Computed values

[DFT-PBEsol] Au4InBi in #146, [0001] axis strained uniaxially by +3%: volume = 20.3 Å³ per atom
[DFT-PBEsol] Li2AsBiO6 in R3: volume = 11.0 Å³ per atom